Calculated properties

- LaMoO₄ (space group I4₁/amd, No. 141): DFT-LDA magnetic moment 0.1 Bohr magnetons per atom
- YNi₂Ge (space group P6₃/mmc, No. 194): HSE DOS near EF (about ±0.2 eV) 0.473 states/eV per atom
- Nb₃Co (space group Pm-3n, No. 223), neutral Co-site vacancy, calculated in a cell of 32 atoms: GGA-PBEsol DOS near EF (about ±0.4 eV) 1.102 states/eV per atom
- Ag₂AlBSe₄ (space group I-4, No. 82), (1 0 0) surface, 5.8 Å slab: GGA-PBEsol CBM depth below vacuum 4.4 eV